Calculated properties

| compound | symmetry | case | method | remark | result |
|---|---|---|---|---|---|
| gaseous C5Me5H | - | name: pentamethylcyclopentadiene | r²SCAN-D4//ωB97X-D3(BJ) | - | adiabatic ionization energy 6.76 eV |
| the aqueous equilibrium [HfF(OH)5]²⁻ + HF ⇌ [HfF2(OH)4]²⁻ + H2O | - | - | ωB97M-V/SMD//B3LYP-D4 with 12 explicit outer waters plus a DLPNO-CCSD(T) correction found without them | not checked against measurements, and ωB97M-V/SMD's mean absolute error on binding constants is 1.8 log units | log10 of the equilibrium constant at 25 °C 7.6 |
| gaseous Ge(vinyl) | - | name: vinylgermanium | ωB97M-V//ωB97X-D3(BJ) | - | ground-state spin multiplicity 2 |
| amorphous SiO2 with 4.1 OH per nm² | - | reaction O-H* + Hf(MeCp)2Me2 → O-Hf(MeCp)Me2* + MeCpH (Hf(MeCp)2Me2 = dimethylbis(methylcyclopentadienyl)hafnium), 1.45 nm² cell, gas at 10 Pa | transition-state theory on rev-vdW-DF2//r²SCAN+rVV10 | this method missed its lab check on sticking probabilities; one patch of a glass that a learned potential made; the saddle may be that of another motion; the slab has a lower form; with estimated vibrations | log10 of the rate constant of the reaction from the adsorbed state in s⁻¹ (250 °C) -1.2 |
| SiI2OCH3(ads) → CH3O(ads) + SiI2(ads) on TaSi2(10-12) with Si termination | - | - | harmonic transition-state theory on r²SCAN+rVV10//rev-vdW-DF2 | the same calculation in rev-vdW-DF2 missed its lab check on barriers | log10 of the forward rate constant in s⁻¹ (200 °C) 9.9; log10 of the forward rate constant in s⁻¹ (300 °C) 10.4; log10 of the forward rate constant in s⁻¹ (400 °C) 10.7; log10 of the backward rate constant in s⁻¹ (300 °C, per site at unit coverages) 10.0 |
| the gas-phase dissociative ionization e⁻ + SiF2(NiPr2) → SiF(NiPr2) + F⁺ + 2 e⁻ | - | - | ωB97M-V//ωB97X-D3(BJ) | not checked against measurements | thermochemical threshold energy at 0 K 21.78 eV |
| incoming O atom adsorbed on Ru(0001) with 5.9 N per nm² already on the surface | - | 1.02 nm² cell | rev-vdW-DF2 | - | net Bader charge on the adsorbate -0.78 e; work function change on adsorption 0.18 eV; highest harmonic wavenumber of the adsorbate 510 cm-1 |
| originally unterminated anatase TiO2(101) in which 1.7 oxygen atoms per nm² have each been exchanged for 2 chlorine | - | reaction O(surface) + Cl2(g) → 2 Cl(surface) + 1/2 O2(g), 1.16 nm² cell | rev-vdW-DF2//r²SCAN+rVV10 | not checked against measurements | mean reaction energy (from zero up to this coverage) -0.16 eV |
| gaseous Zn(dmae) | - | name: (2-dimethylaminoethoxo)zinc | binary-encounter-Bethe (BEB) theory on Hartree-Fock orbitals with an ωB97M-V threshold | not checked against measurements | peak total electron-impact ionization cross section 16.4 Å²; electron energy at the peak of the ionization cross section 82 eV |
| ZnGaInO4 | P2/m, monoclinic | Sn–vacancy complex (SnGa–VO), with its cations ordered, on the O site with 2 Ga + 2 Zn neighbours at a mean 1.99 Å, net spin 0 μB at charge +3 and 1 μB at charge +2, in a metastable form at charge +3 | HSE | one charge is never the lowest (negative U); the pair isn't bound at some charges; such energies were too low in their lab check | vertical emission energy if radiative (electron capture at charge +3) 0.65 eV; vertical photoionization energy (hole release from charge +3) 2.37 eV |
| O interstitial in amorphous In-Zn-O (In:Zn = 5:1) | - | at a site where it rests at charge 0 as a peroxide ion, with O bonded to In at 2.12 Å, In at 2.19 Å, and O bonded to In at 2.18 Å, In at 2.42 Å, Fermi level at the conduction band minimum, against ½O2 | DD-PBE0 | a learned potential made the glass; not checked against measurements, and a related check on crystals missed; a single hole may be bound too weakly; one site in one model | formation energy (charge -1) 0.75 eV |
| amorphous In-Ga-Zn oxide (In:Ga:Zn = 4:2:3) | - | O atom (neighbours Zn at 1.95 Å (which has 4 O), Zn at 1.97 Å (5 O), In at 2.29 Å (6 O), In at 2.52 Å (5 O)), defect-free, quenched sample 4, 1 eV broadening, energy scale calibrated to ZnO's measured peak | r²SCAN with a full core hole | such values missed their lab check; a learned potential made the glass | onset of the O K-edge absorption (where the cross-section reaches 0.25 Mb) 531.37 eV; centroid of the O K-edge absorption (over 528 to 548 eV) 538.10 eV; peak energy of the O K-edge absorption (1st of 2 peaks) 533.7 eV; peak energy of the O K-edge absorption (2nd of 2 peaks) 535.9 eV |
| amorphous HfO2 surface with an F coverage of 6.7 nm⁻² | - | reaction Hf* + F* + H2(g) → HfH* + HF(g) at a top Hf atom (originally bonded to 5 F and 1 O), 1.19 nm² cell | r²SCAN+rVV10 | not checked against measurements; one patch of a glass that a learned potential made; the surface is metastable, as it has a lower form | reaction energy of the ligand's uptake 2.15 eV |
| loss of OH from gas-phase TiF3(OH)⁺ to form TiF3⁺ | - | - | ωB97M-V//ωB97X-D3(BJ) | not checked against measurements | dissociation energy at 0 K 1.84 eV |
| Si(111), with one H on each top Si atom, after adsorbing 5.2 HCl per nm² | - | 1.15 nm² cell | RPBE//r²SCAN+rVV10 | a rebuilt layer, which a real surface needn't reach; r2SCAN+rVV10 missed its lab check on level shifts | shift of the vacuum level from the unmodified surface (against the potential deep in the slab) 0.62 eV |
| the aqueous conversion of [Hf(C2F3O2)(OH)3(H2O)2] (distorted octahedral, singlet, ligand bound by 1 carboxyl O) to [Hf(C2F3O2)(OH)3(H2O)3] (capped octahedral, singlet, ligand bound by 1 carboxyl O) | - | balanced by liquid water; ligand, in any protonation state: trifluoroacetate | ωB97M-V/SMD//B3LYP-D4 with no outer waters | not checked against measurements | standard Gibbs energy change at 25 °C 22.7 kJ/mol |
| R3m InGaZnO4 with 11.1% of the Ga atoms replaced by Si (1.4×10²¹ cm⁻³) | - | crystal with Ga and Zn in separate layers, periodic array of neutral dopants, at the undoped r2SCAN lattice, no spin-orbit coupling | r²SCAN | not checked against measurements | shift of the valence band edge on doping (aligned at the host's cores) -0.071 eV; spectral weight kept by the valence band edge 97 %; share of the valence band edge on Si 0.1 %; shift of the conduction band edge on doping (aligned at the host's cores) -0.066 eV; spectral weight kept by the conduction band edge 99 %; share of the conduction band edge on Si 1.3 % |
| AlN | P63mc | wurtzite structure, in tension along [10-10], other stresses relaxed | r²SCAN | this method missed its lab check | ratio of the ideal strength to the Young's modulus 0.123 |
| polar orthorhombic (Pca21) Hf0.5Zr0.5O2 with Ce on 6.25% of the cation sites | - | clamped to the polar phase's (001) plane at -1% biaxial strain, in its own lowest orientation, one quasi-random Hf15Zr15Ce2O64 cell | HSE06 on r²SCAN+rVV10 geometries | not checked against measurements | highest filled level relative to the polar Pca21 film's (aligned at the anions) 0.00 eV; lowest empty level relative to the polar Pca21 film's (aligned at the anions) 0.00 eV |
| CH3O(ads) on Ti5Si3(0001) with Si/Ti termination | - | - | rev-vdW-DF2 | the program warned about an electronic state | net Bader charge on the adsorbate -0.71 e; work function change on adsorption (one adsorbate per 1.44 nm²) -0.40 eV; highest harmonic wavenumber of the adsorbate 2981 cm-1 |
| a-In–Ga–Zn–O with cation ratio In:Ga:Zn = 2:1:1 | - | O atom (bonded to 4 In at 2.08 to 2.47 Å), defect-free, quenched sample 1 | HSE06 on r²SCAN geometries | such values missed their lab check; a learned potential made the glass | quadrupole coupling C_Q of ¹⁷O 3.12 MHz |
| zinc-blende AlSb | - | Zn interstitial (Zn_{i}) | HSE | a lower state may be missing; this method missed its lab check | lowest stable charge 0.00 e |
| NiSi2 (021) surface | - | fluorite structure, unreconstructed, terrace ending in a whole Si-Ni-Si layer, vicinal to (111), third lowest-energy edge termination in PBEsol at midway chemical potentials, whose least coordinated atom is Si with 4 neighbours, stoichiometric | GGA-PBEsol | not checked against measurements | work function 4.88 eV |
| decomposition of adsorbed H2O to adsorbed OH and adsorbed H on the nitrogen-terminated (10-11) face of ε-TaN | - | - | RPBE//rev-vdW-DF2 | not checked against measurements | reaction energy (each species adsorbed separately) -1.62 eV |
| the third transition state in the aqueous cleavage of the Ge-O bond of GeF3-OGe(OH)3 (a cluster model of GeO2) by F⁻ | - | 3 further explicit waters, etchant at 1 mol/L, associative path; at this point: 3 H transfers | B3LYP-D4/C-PCM | - | Ge-O distance (bond to the leaving group) 1.899 Å; magnitude of the imaginary frequency 561 cm-1 |
| ClF3/r-SnO2(110) (clean) | - | coverage 0.78 per nm², intact | r²SCAN+rVV10 | at best metastable, as a reacted form is lower in r2SCAN+rVV10 | shortest bond from adsorbate F to surface Sn 2.14 Å; largest change in Cl-F bond length on adsorption 0.221 Å |
| adlayer of MeCp on Hf/N-terminated HfN(100) | - | 1.03 nm² cell | optB88-vdW//rev-vdW-DF2 | not checked against measurements; the program warned about an electronic state | mean formation energy per adsorbate (2.9 per nm², against CH4(g) and H2(g)) 4.63 eV; mean formation energy per adsorbate (3.9 per nm², against CH4(g) and H2(g)) 4.86 eV |
| gas-phase dissociative electron attachment e⁻ + PH(NHMe)2 → PH(NHMe)⁻ + NHMe | - | - | ωB97M-V//ωB97X-D3(BJ) | not checked against measurements | thermochemical threshold energy at 0 K 2.51 eV |
| one added water molecule (whole or as two hydroxyls) in amorphous In-Zn oxide (In:Zn = 2:1) | - | at a site beside a void where it rests at charge 0 as two hydroxyls, with O bonded to Zn at 1.99 Å, In at 2.29 Å, In at 2.33 Å, and O bonded to Zn at 1.94 Å, Zn at 2.06 Å, In at 2.37 Å | HSE06 (relaxed in HSE06) | a learned potential made the glass; not checked against measurements, and a related check on crystals missed; one site in one model; includes a lasting rearrangement of the glass | energy as two hydroxyls less that as the whole molecule -0.84 eV |
| beta-Ga2O3 | C2/m | F on O's site, threefold (two octahedral Ga neighbors) O site, charge +1 | r²SCAN | - | distance from F to Ga (the nearest Ga) 1.94 Å; stretching force constant between F and Ga (the nearest Ga) 5.7 eV/Å²; distance from F to Ga (the 2nd to 3rd nearest Ga) 2.18 Å; stretching force constant between F and Ga (the 2nd to 3rd nearest Ga) -0.6 eV/Å² |
| hydroxylated (0001) surface of α-Al2O3 with a bridging OH density of 15.3 nm⁻² | - | Cl atom (in ClHSi; bonded to Si) of the adsorbed product of the step O-H* + O-SiHCl2* → (O)2SiHCl* + HCl (earlier: SiHCl3 binds at O-H and loses Cl as HCl), coverage 0.73 per nm² | PBEsol ΔSCF on r²SCAN+rVV10 geometries | not checked against measurements; the product may have lower forms | core-level Cl 2p3/2 binding-energy shift (relative to Cl bonded to Si in gaseous SiHCl3) -3.08 eV |
| CH adsorbed on Si-terminated Mo5Si3(110) | - | - | r²SCAN+rVV10//rev-vdW-DF2 | the same calculation in rev-vdW-DF2 missed its lab check | formation energy (against CH4(g) and H2(g)) 1.03 eV |